Task: estimate the BEEF-vdW on rev-vdW-DF2 geometries result for an ordered monolayer of the carboxylic acid C19H38O2 (R-COOH → RCOO* + ½ H2, R = octadecyl) on clean Cu(111) (coverage 5.21 molecules nm⁻², 2 per surface cell) (remark: not checked against measurements).
Answer: energy of reaction per attached molecule starting from the unfunctionalised substrate and the gas (negative if downhill) -1.49 eV and work function of the bare surface 4.99 eV